First-principles data

Task: estimate the PBE+D3(BJ) result for a nanosheet of skippenite (Bi2Se2Te) (layer count 1).
Answer: heat of formation -0.24 eV atom⁻¹

Q: What does HSE06@PBE give for a nanosheet of ordered W0.5Mo0.5SSe (No. 8) (2-layer) (remark: doubtful)?
A: The ionization potential is 5.39 eV.

Task: estimate the DFT-HSE06 result for titanium orthosilicate (No. 44).
Answer: theoretical smallest direct gap 5.729 eV

Task: estimate the DFT-PBE result for a (001)-oriented potassium fluoride surface (No. 225) (10.6 Å thick film).
Answer: theoretical band gap 5.50 eV
When bulk KF (rocksalt, Fm-3m) is measured, the band gap is 10.7 eV.

Q: What does DFT-r2SCAN give for Mg_In in ordered In0.25Ga0.25Al0.5N (No. 111) (1 out of 4)?
A: The theoretical widest gap in the density of states around EF is 2.471 eV and the theoretical occupied-unoccupied gap is 0.000 eV.

Q: What does DFT-PBE give for a (010)-oriented monoclinic dicopper tin trisulfide surface (11.4 Å thick film) (remark: doubtful: it includes the strain energy of another functional's geometry)?
A: The surface energy is 0.46 J/m2.

Q: What does MACE-MPA-0 (machine-learned potential) give for V_As⁰ (site 1 of 5) in ordered In0.6Al0.4As (No. 8) (30-atom cell, chemical potentials of the pure elements)?
A: The defect formation energy is 2.13 eV.

Q: What does revPBE give for a neutral Hf vacancy in rutile HfO2 (P42/mnm) (24-atom cell)?
A: The theoretical widest gap in the density of states around EF is 3.638 eV and the theoretical occupied-unoccupied gap is 0.000 eV.
When HfO2 (phase not stated) is measured, the band gap is 6.0 eV (gate oxide).

Task: estimate the DFT-PBE result for the (0001) surface of Au2Cu (P-3m1) (13.4 Å film).
Answer: mean nearest-neighbour (NN) spacing 2.690 Å, film thickness (nucleus to nucleus) 10.89 Å and closest atom–atom distance 2.689 Å

Task: estimate the rSCAN result for Cl_S (site 1 of 3) in ordered W0.5Mo0.5S1.5Te0.5 (No. 156) (8.33% Cl-doped).
Answer: theoretical widest gap in the density of states around EF 0.358 eV and theoretical occupied-unoccupied gap 0.000 eV

Q: What does DFT-PBE give for WMo2 (No. 69)?
A: The DOS within ~0.2 eV of EF is 0.543 states/eV per atom and the average vF is 7.820 10⁵ m/s.

Task: estimate the HSEsol result for a neutral H interstitial in Al2PAs (P3m1) (36-atom cell).
Answer: theoretical widest gap in the density of states around EF 2.153 eV, theoretical occupied-unoccupied gap 0.120 eV and largest single-site spin moment (m_max) 0.051 μ_B